Simulation summary

compound  symmetry  system  theory  remark  result
one Na atom on free-standing monolayer GaS with one S vacancy in the upper face  -  -  rev-vdW-DF2 on r²SCAN+rVV10 geometries  not checked against measurements  penetration barrier from above, relative to the landing site 2.95 eV; penetration barrier from below, relative to the landing site 3.15 eV
Si_3≡Si• near SiO2 on Si0.75Ge0.25(001) strained to the Si lattice  -  0.8 Å into the Si0.75Ge0.25 from interface 2, total charge 0, reaction: Si• + HCl → Si-Cl + H  RPBE  one path at one site in one model; the released atom ends up bonded, not free; not checked against measurements  forward energy barrier 0.25 eV; barrier height for the reverse reaction 0.93 eV; reaction energy -0.68 eV
W_4 on TiN(111) whose next N layer is fully replaced by F  -  lowest-energy isomer identified, without surface reaction  r²SCAN+rVV10  this method missed its lab check; a larger cell may hold a lower, longer shape; rests on an intact structure that is metastable against reacting with the surface; a lower structure may have been missed; an idealized termination  cluster binding energy per atom vs. separated adatoms on the surface (positive = bound) 3.48 eV; dissociation energy for loss of one atom as an isolated adatom 5.31 eV; energy per atom above the bulk-metal reference 4.65 eV; mean adsorption energy per atom relative to free atoms (positive = exothermic) 3.70 eV; energy required to break up into separate 2- and 2-atom clusters on the surface 6.22 eV
a-HfO2 with a surface OH coverage of 6.7 per nm²  -  reaction O-H* + Hf(NMe2)4 → O-Hf(NMe2)3* + HNMe2 (Hf(NMe2)4 = tetrakis(dimethylamido)hafnium), in-plane cell area 1.19 nm², pressure of the gas 10 Pa  transition-state theory on rev-vdW-DF2//r²SCAN+rVV10  this method missed its lab check on sticking probabilities; a lower path may exist; includes a rearrangement of the surface; one patch of a glass that a learned potential made; with estimated vibrations  Arrhenius Ea of the reaction from the adsorbed state at 250 °C 0.12 eV; log k (base 10, k in s⁻¹) for the surface reaction from the adsorbed state at 250 °C 10.9
anatase cell of 16 TiO2 units in which aluminum replaces 2 of the titanium atoms and 1 oxygen atom is missing  -  SQS, no configurational averaging, zero stress, space group: P1, axes: ideal anatase cell, a ≤ b  r²SCAN+rVV10  not checked against measurements; includes local shifts around the defects  average polar shift of Ti in the a direction 0.010 Å; mean Ti polar displacement along the b axis 0.029 Å; avg. Ti polar shift ∥ c 0.025 Å; ionic dipole moment per unit volume from formal charges 5.2 μC cm⁻²
the reaction CH3OH* → CH2OH* + H* on Ru(0001)  -  -  r²SCAN+rVV10//rev-vdW-DF2  the same calculation in rev-vdW-DF2 missed its lab check  activation barrier relative to the adsorbed reactant 0.64 eV; ETS − E(gas-phase reactant) -0.27 eV
gaseous trimethyl(trimethylphosphine)gold (AuMe3(PMe3))  -  Au atom (bonded to 3 C and P), isolated molecule  r²SCAN on r²SCAN+rVV10 geometries  -  Q_Bader of Au (ground state) 0.26 e; Au Bader charge (core-hole state, incl. hole charge) 0.50 e
the 180° domain wall on (11-20) in wurtzite ZnSe  -  the armchair inversion boundary  HSE06 on r²SCAN+rVV10 geometries  not checked against measurements  EDW 144.6 mJ/m²; Ea for one-step motion of the whole domain wall, per unit area 120.0 mJ/m²
BuNH2 adsorbed on Si(100)-(2×1), with one Cl on each dimer atom  -  coverage 0.85 per nm², intact  r²SCAN+rVV10  -  minimum N-Si distance between adsorbate N and surface Si 1.95 Å; minimum H-bond length, adsorbate N-H···Cl (H···acceptor distance) 2.48 Å; largest change in d(C–N) from the free to the adsorbed molecule 0.036 Å; largest C-C bond length change, adsorbed minus free molecule -0.010 Å; largest change in d(N–H) from the free to the adsorbed molecule 0.010 Å
non-crystalline In-Zn oxide of metal composition In:Zn = 1:1  -  Zn atom (neighbours O at 1.93, 1.94, 2.05 and 2.05 Å; H at 1.87 Å; nearest metal Zn at 2.85 Å; 1.87 Å from the defect) at interstitial H (charge 0; as H on metal; nearest metals Zn at 1.7 Å, Zn at 1.9 Å, Zn at 2.5 Å, Zn at 3.1 Å and Zn at 3.1 Å)  HSE06 on r²SCAN geometries  a learned potential made the glass; the structure isn't a minimum in HSE06; this form is never the stable one in HSE06  s-projected atomic spin population (PAW sphere) -0.010 electrons; p-electron spin moment of the atom within its PAW sphere 0.000 electrons; net spin of d character in the atom's projector augmented-wave sphere 0.044 electrons
CF2 on GaN(0001) with 75% of top Ga sites capped by NH2 and 25% by NH3  -  molecular adsorbate, areal density 0.95 nm⁻²  r²SCAN+rVV10  the slab has an unscreened polarization field; at best metastable, as a reacted form is lower in r2SCAN+rVV10  surface deformation energy 0.86 eV; distortion energy of the adsorbate, E_dist,ads 0.49 eV; adsorbate-surface interaction energy E_int at the adsorbed geometry -2.10 eV; nonlocal dispersion contribution to the adsorption energy -0.19 eV; ΔE_ZPE on adsorption 0.07 eV; maximum adsorbate vibrational wavenumber (harmonic approximation) 1090 cm-1
Cl on O's site in amorphous InGaZnO4  -  at an O site originally bonded to Ga at 1.83 Å, In at 2.11 Å, In at 2.18 Å, In at 2.27 Å, Fermi level at the conduction band minimum, against ½Cl2 and ½O2  HSE06 (relaxed in HSE06)  a learned potential made the glass; not checked against measurements; one site in one model; the ion has left its site, so it's more like an interstitial near a neutral vacancy; includes a lasting rearrangement of the glass  charged-state formation energy (q = -1) 2.47 eV
non-crystalline In-Zn oxide of metal composition In:Zn = 1:3  -  O atom (bonded to 4 Zn; 3.98 Å from the defect) at an O vacancy (charge +2; the missing O was bonded to 1 In and 4 Zn; nearest metals Zn at 2.0 Å, Zn at 2.0 Å, In at 2.3 Å, Zn at 2.8 Å and Zn at 2.9 Å)  DFT (r2SCAN)  not checked against measurements; a learned potential made the glass; without the cell's charged background, about 0.2 eV higher per unit of positive charge; with the core hole its sign may differ  initial-state O 1s binding energy relative to the average for oxygen in the defect-free film 0.53 eV; O 1s BE shift (initial state only, same atom, defective minus pristine) 0.13 eV
Si0.5Ge0.5(100)-(2×1), with one H on each dimer atom, after replacing 4.9 H per nm² by F  -  reaction H(surface) + 1/2 F2(g) → F(surface) + 1/2 H2(g), surface unit cell of 1.23 nm²  HSE06//r²SCAN+rVV10  r2SCAN+rVV10 missed its lab check on metals; a rebuilt layer, which a real surface needn't reach; one random arrangement of the alloy  integral reaction energy at this coverage, averaged from zero coverage -3.54 eV
ZrAl  No. 63  hop of a host Al atom into an adjacent Al vacancy, jump distance 4.28 Å, fractional displacement (1, -0.14, 0.5)  RPBE + a wind-force scattering model  the same calculation in r2SCAN missed its lab check; not relaxed in its magnetic state; may depend on the cell's size; another atom leaves its site on the way; its sign is often wrong in transition metals  K (= Z*w·ρ, j ∥ jump direction, negative along the electron flow) -113 μΩ·cm
a shorted capacitor of tetragonal (P4mm) PbTiO3 (001) between SrO-ended SrMoO3(001) electrodes  -  17 cation planes thick, ending in TiO2, cubic perovskite SrMoO3 strained to fit the film, abrupt single-domain model  r²SCAN+rVV10  not checked against measurements; carriers spilled into the film in r2SCAN+rVV10, so barriers and fields reflect a pinned band edge, not the interface  out-of-plane polarization ratio P_mid-film/P_bulk 73 %